First-principles data

Calculations on one NH3 molecule in vitreous GeS₂ (at one cell's bottleneck, in a ring of 9 Ge and 9 S atoms, centred 2.21 Å from the nearest atom of the undisturbed glass, closest contact N to Ge 2.17 Å) with transition-state theory on r²SCAN+rVV10 (remark: not checked against measurements; a learned potential made the glass; may hold only below about 10^-7 Pa; a lower path may be missing; the top is approximate, as no saddle converged; uncertain by an order of magnitude or more; a real film may be far more permeable) yield a common logarithm of that cell's permeation coefficient in mol/(m s Pa) for a dilute gas at 25 °C of -14.1.